DFT results

1. Zn13InAsS13 (R3): r2SCANh calculated Eg^SOC 2.52 eV, density ρ 4.27 g/cc, energy above the lowest-energy combination of other phases 48 meV/atom
2. Sr16Ag2Zr3Ti11O48 (P1, No. 1): r2SCANh calculated Eg^SOC 1.63 eV, density ρ 5.36 g/cc, energy above the lowest-energy combination of other phases 44 meV/atom
3. Zn30OTe24S5 (Cm, No. 8): HSEsol calculated Eg^SOC 1.28 eV, density ρ 5.62 g/cc, energy above the lowest-energy combination of other phases 50 meV/atom
4. Mg31Pd2Zr15O64 (Pm, No. 6): HSE06 hybrid DFT calculated Eg^SOC 2.29 eV
5. CuAu3Sb4P8F48 (P1, No. 1): HSE06+D3 calculated Eg^SOC 4.72 eV, density ρ 3.71 g/cc, energy above the lowest-energy combination of other phases 142 meV/atom
6. K8Sr8Sn8HCl38F (P1, No. 1): HSE06 hybrid DFT calculated Eg^SOC 3.78 eV
7. Ba4Pb3TiO12 (Im-3m, No. 229): HSE06 hybrid DFT calculated Eg^SOC 1.55 eV, density ρ 7.93 g/cc, energy above the lowest-energy combination of other phases 22 meV/atom
8. Mg16Sb8N23Cl (P1): r2SCANh calculated Eg^SOC 1.72 eV, density ρ 4.33 g/cc, energy above the lowest-energy combination of other phases 61 meV/atom
9. Mg7RuMo16O56 (P1, No. 1): HSE06 hybrid DFT calculated Eg^SOC 2.24 eV, density ρ 3.46 g/cc, energy above the lowest-energy combination of other phases 8 meV/atom
10. Li12Nb2Sb2O15(O2) (Cm, No. 8): HSE06 hybrid DFT calculated Eg^SOC 5.18 eV, density ρ 4.20 g/cc, energy above the lowest-energy combination of other phases 54 meV/atom
11. Ag16Cd7PdSi8Se24S8 (Cm, No. 8): HSEsol calculated Eg^SOC 0.93 eV, density ρ 5.46 g/cc, energy above the lowest-energy combination of other phases 51 meV/atom
12. CaHf15O31 (P1, No. 1): HSE06 hybrid DFT calculated Eg^SOC 5.32 eV
13. ordered Ga0.125Al0.875N (Cm, No. 8): HSE06 hybrid DFT calculated Eg^SOC 5.24 eV, density ρ 3.66 g/cc, energy above the lowest-energy combination of other phases 3 meV/atom
14. K6TaNb5O18 (Pmm2, No. 25): HSE06 hybrid DFT calculated Eg^SOC 2.98 eV
15. Mg8CdMo15O32 (Cm, No. 8): r2SCAN+U calculated Eg^SOC 1.09 eV
16. CuMg23Mo7ReN32 (Cm): r2SCANh calculated Eg^SOC 2.55 eV
17. (NH4)8IrO4(IO4)7 (P-4, No. 81): HSE06+D3 calculated Eg^SOC 2.40 eV, density ρ 3.24 g/cc, energy above the lowest-energy combination of other phases 366 meV/atom
18. Gd12Ga4O23 (Pm): HSE06 hybrid DFT calculated Eg^SOC 3.50 eV
19. Na21Sr2O(CN2)11(NH2) (P1, No. 1): HSE06 hybrid DFT calculated Eg^SOC 4.26 eV
20. Ca16HgSn15O48 (R3, No. 146): B3LYP calculated Eg^SOC 2.29 eV, density ρ 5.11 g/cc, energy above the lowest-energy combination of other phases 34 meV/atom
21. LiMg2Al5Te10 (I-4, No. 82): HSE06 hybrid DFT calculated Eg^SOC 2.62 eV
22. Cu4Mg8Al3GeSe16 (P-42m): r2SCANh calculated Eg^SOC 0.80 eV
23. YHf6N9 (R-3, No. 148): r2SCANh calculated Eg^SOC 2.56 eV, density ρ 9.64 g/cc, energy above the lowest-energy combination of other phases 53 meV/atom
24. Mg24OsMo7N32 (Cm): r2SCANh calculated Eg^SOC 1.95 eV, density ρ 3.86 g/cc, energy above the lowest-energy combination of other phases 10 meV/atom